Computed values

When coesite (SiO2) [C2/c] (-1.5% biaxial strain in the (001) plane) is calculated with Vashishta (force field), the E_strain is 1.594 meV/atom and the mean in-plane stress (negative in compression) is -1.468 GPa. When trigonal VTiBa₂S₆ [P3̄m1] (-0.75% biaxial strain in the (11-20) plane) is calculated with DFT-LDA, the E_strain is 1.032 meV/atom and the mean in-plane stress (negative in compression) is -1.037 GPa.